ωB97X-D3(BJ) run on gas-phase ligand exchange Cu(acac)2 + Al(CH3)3 → Cu(acac)(CH3) + Al(acac)(CH3)2, acac: acetylacetonate finished: Cu-O distance (reacting bond in the first reactant) = 1.92 Å, Cu-O Mayer bond order (reacting bond in the first reactant) = 1.16, Hirshfeld charge on the Cu in the first reactant = 0.65 e, Al-C distance (reacting bond in the second reactant) = 1.96 Å, Al-C Mayer bond order (reacting bond in the second reactant) = 1.05, Hirshfeld charge on the Al in the second reactant = 0.59 e